Simulation summary

HSE06 hybrid DFT run on Sb₅Se₅S₂ (C2/m), (1 0 0) facet, 19.7 Å film (remark: doubtful: it includes the strain energy of another functional's geometry) finished: specific surface energy = 0.22 J/m^2
PET-OMAD-S (machine-learned potential) run on Hf₃C₂N (P3̄m1), (101̄0) facet, 8.4 Å film finished: specific surface energy = 3.94 J/m^2